Calculated properties

Ti10CoSb5 (I422, no. 97) was studied in r2SCAN, where its formation energy per atom equals -0.55 eV per atom. Within HSE06, C20H28CoN4O12 (P-1, no. 2) is found to have a calculated smallest direct gap of 3.81 eV. Within r2SCAN, YPdGa (P-6m2) is found to have a main component Vzz of the EFG tensor at Ga of 11.9 ×10²¹ V/m², a Ga-site field-gradient asymmetry parameter of 0.00, a magnitude of the Ga quadrupole coupling constant of 49.0 MHz and a highest ν_NQR(Ga) of 24.5 MHz. Rb3NdTb2S6 (C2/m) was studied in r2SCAN+rVV10, where its formation energy per atom equals -2.16 eV per atom.